DFT results

Within PBEsol, wurtzite MgSe [P63mc] (-2.25% uniaxial strain along [1-100]) is found to have a static dielectric constant of 7.2. Within PBEsol, CuGa3As2Se2 [P-4m2] is found to have an elastic constant C44 of 45.26 GPa, a Poisson's ratio (Hill average) of 0.284, a longitudinal speed of sound in a polycrystal of 4.597 km/s, a transverse speed of sound in a polycrystal of 2.525 km/s and an elastic Debye temperature of 298.6 K. Within HSE06, Na2ZnSiSe4 [I-4, tetragonal] (at 2 GPa) is found to have a calculated smallest direct gap of 3.351 eV and a hole mass (harmonic mean over directions) of 0.533 m_e. YbNiIn2 [Cmcm, orthorhombic] (-2% uniaxial strain along [010]) was studied in PBEsol, where its density of states within about 0.2 eV of the Fermi level equals 2.097 states/eV per atom, its energy relative to the unstrained cell equals 1.781 meV/atom and its uniaxial stress, positive in tension equals -1.651 GPa. Within HSE06, Nb3TaMo4 [P4/mmm, tetragonal] (remark: without LO-TO splitting) is found to have a highest zone-center phonon of 267 cm⁻¹. Within optB88-vdW, NbCo2 [P63/mmc, hexagonal] is found to have a magnetic moment of 0.01 μB per atom. Within PBE+U, CuMnOF3 [P21, monoclinic] is found to have a volume of 12.8 Å³ per atom. TiSiO4 [Cmmm, orthorhombic] was studied in PBEsol (remark: doubtful: two programs disagree under PBEsol), where its static dielectric constant equals 125.7. As measured, Ti0.5Si0.5O2 (alloy) has a static permittivity of 23 (sol-gel film calcined at 600 C, 0.5 kHz to 13 MHz, approximate).